DFT results

formula; case; method; remark; initial-state O 1s binding energy relative to the average for oxygen in the defect-free film [eV]; initial-state O 1s core-level shift (CLS) from the same atom's binding energy in the pristine structure [eV]
InGaZnO4 quenched into the amorphous state at 270 K ps⁻¹; "O atom (neighbours Ga at 1.82 Å (which has 3 O), Ga at 1.95 Å (5 O), In at 2.12 Å (5 O); 2.63 Å from the defect) at an O vacancy holding two H (charge 0; as two H on metals; the missing O was bonded to 2 Ga and 1 Zn; nearest metals Zn at 1.8 Å, Ga at 2.0 Å, Ga at 2.2 Å, In at 3.6 Å and Zn at 3.7 Å)"; DFT (r2SCAN); "not checked against measurements; a learned potential made the glass; includes a lasting rearrangement of the glass; with the core hole its sign may differ"; -0.14; -1.01